{"formula": "potassium iodate", "sg": "R3c", "xc": "r²SCAN", "calculated density [g/cm³]": 4.00, "ΔE vs. competing phases [meV per atom]": -93, "cohesive energy [eV/atom]": 3.12, "experimental value": "KIO3 (P1): density 3930 kg/m³ (305 K)"}
{"formula": "ordered Hg₀.₅Zn₀.₅Se", "sg": "R3m", "xc": "r2SCAN+rVV10", "calculated density [g/cm³]": 6.89, "ΔE vs. competing phases [meV per atom]": 43, "cohesive energy [eV/atom]": 2.46}
{"formula": "N₂TaZr₃", "sg": "R3̄m", "xc": "r²SCAN", "calculated density [g/cm³]": 8.79, "ΔE vs. competing phases [meV per atom]": 131, "cohesive energy [eV/atom]": 6.98, "N(EF) [per eV per atom]": 0.54}
{"formula": "Bi₈S₃", "sg": "R3̄m", "xc": "rev-vdW-DF2", "calculated density [g/cm³]": 8.64, "ΔE vs. competing phases [meV per atom]": 32, "N(EF) [per eV per atom]": 0.09}
{"formula": "TaNbO4", "sg": "P21", "xc": "r²SCAN", "calculated density [g/cm³]": 8.00, "ΔE vs. competing phases [meV per atom]": 47, "cohesive energy [eV/atom]": 7.13}
{"formula": "RbAlTe2", "sg": "I4/mcm", "xc": "r2SCAN+rVV10", "calculated density [g/cm³]": 4.53, "cohesive energy [eV/atom]": 3.36}
{"formula": "clinopyroxene manganese metagermanate", "xc": "r2SCAN+U", "calculated density [g/cm³]": 4.89, "ΔE vs. competing phases [meV per atom]": -11, "experimental value": "MnGeO3 (orthopyroxene, Pbca): density 4.777 g/cm³ (calculated from lattice constants, X-ray diffraction)"}
{"formula": "terbium(III) oxide", "sg": "C2/m", "xc": "r²SCAN", "calculated density [g/cm³]": 8.70, "ΔE vs. competing phases [meV per atom]": 25, "experimental value": "density 8.561 g/cm³ (monoclinic)"}